Simulation summary

Ba2IrCu in R3m | DFT (PBEsol) | mean atomic volume 33.5 Å³/atom
triclinic In6N2P2SbAs in P1, triclinic | HSE06 hybrid DFT | heat of formation -0.04 eV/atom
TiPt2S2Se4 in Cm | optB88-vdW (remark: doubtful: the gap is so narrow that the bands may be inverted) | reciprocal of the direction-averaged inverse hole effective mass 0.531 m_0
tetragonal Zn2GeSiN4 in I-4, tetragonal | DFT-LDA | average electron effective mass 0.26 m_0
monoclinic Cd3AsBr2Cl in Pm, monoclinic | PET-OMAD-S (machine-learned potential) | heat of formation -0.64 eV/atom
trigonal W3MoS3Se5 in P3m1, trigonal | PET-MAD-S 1.6+D3(BJ) (machine-learned potential) | mean atomic volume 19.6 Å³/atom
Zn2SeTe in P4/mmm | DFT-LDA | mean atomic volume 19.8 Å³/atom
YPb2SbO6 in C2/m, +1.5% shear strain between [001] and [010] | r²SCAN+SOC | elastic strain energy 0.660 meV/atom | σ_shear 0.983 GPa
cubic V6PtNi in Pm-3, cubic | DFT (PBEsol) | mean density of states in a window of roughly ±0.2 eV centred on EF 1.378 states/eV per atom | Voigt–Reuss–Hill shear modulus 106.7 GPa | E_Hill 276.9 GPa | second-order elastic constant C11 418.1 GPa | second-order elastic constant C12 133.4 GPa | second-order elastic constant C44 87.83 GPa
hexagonal BaPt3Ge2 in P6/mmm, hexagonal | HSEsol | computed band-gap energy 0.00 eV
rhombohedral Na2LiAg3C6 in R32, rhombohedral, +2.25% axial strain in the [11-20] direction | r2SCAN meta-GGA | elastic strain energy 0.402 meV/atom | uniaxial tensile stress (negative in compression) 0.307 GPa
orthorhombic V6Ga2C in Immm, orthorhombic | HSE06 hybrid DFT | computed band-gap energy 0.00 eV
monoclinic YSn in P2_1/m, monoclinic | DFT-LDA | mean atomic volume 25.7 Å³/atom
BiInO3 in Pna21, +1.2% biaxial strain in the (001) plane | HSE06 hybrid DFT | computed minimum vertical band gap 4.237 eV
MgO2 in Pa-3, -3% biaxial strain in the (001) plane | HSE06 hybrid DFT | minimum optical phonon frequency ω_min at the Γ point (imaginary modes negative) 217.2 cm-1
hexagonal HfWS2Te2 in P-6m2, hexagonal | r²SCAN+rVV10 | heat of formation -0.87 eV/atom